First-principles data

With GGA-PBEsol, we obtain for cubic Ga4Sb3P in P-43m (uniaxially strained by -4.5% along [111], zero transverse strain) a lowest optical phonon at the zone centre (negative if imaginary) of 49.29 cm⁻¹.

With vdW-DF-cx, we obtain for tetragonal Zr3ScFe2Pd2 in I4mm a net moment of 0.16 μB/atom.